DFT results

With TPSS, we obtain for Mg2Cd2Zn3S7 [Cm] a calculated band gap of 2.2 eV.
Calculations on A15 Ta$_{3}$Sn (uniaxial [111] strain of +3%) with HSE03 yield a calculated band gap of 0.0 eV. In experiments on unstrained Ta3Sn (A15, Pm-3n), the band gap is 0 eV (a metal, no gap).
Calculations on Ca$_{3}$Ag$_{2}$Sn [P4/mmm, tetragonal] with DFT (r2SCAN) yield a calculated band gap of 0.0 eV.
With HISS, we obtain for Ti$_{3}$TaCo$_{4}$Si$_{4}$ [Pmm2, orthorhombic] a calculated band gap of 0.0 eV.
With DFT (PBEsol), we obtain for La$_{3}$RuSn [Pm$\bar{3}$m, cubic] (under an applied pressure of 2 GPa) a calculated band gap of 0.0 eV.
Calculations on Au$_{2}$In$_{2}$Bi [P$\bar{3}$m1, trigonal] (same cell size and shape as Au$_{2}$In$_{2}$Sb) with rMS-RPBEl yield a calculated band gap of 0.0 eV.
With DFT (PBEsol), we obtain for Al$_{5}$GaN$_{5}$As [P1, triclinic] ((001) biaxial strain, ε$_{∥}$ = +2.4%, ε$_{⊥}$ = 0) a calculated band gap of 0.6 eV.
Calculations on As$_{2}$SO$_{2}$ [P1, triclinic] (P1 site ordering, fraction of unlike pairs = 44%) with evGW@r2SCAN yield a calculated band gap of 4.9 eV.
With DFT (PBEsol), we obtain for Pt$_{4}$Cu$_{2}$InGa [I4/mmm, tetragonal] a calculated band gap of 0.0 eV.
With hybrid DFT (HSE06), we obtain for Zr5PbSe8 [C2/m] a calculated band gap of 0.0 eV.
Calculations on SnSbO$_{4}$ [I$\bar{4}$m2, tetragonal] with DFT (r2SCAN) yield a calculated band gap of 0.0 eV.
Calculations on TiTa$_{5}$Al$_{2}$ [P$\bar{4}$m2, tetragonal] with hybrid DFT (HSE06) yield a calculated band gap of 0.0 eV.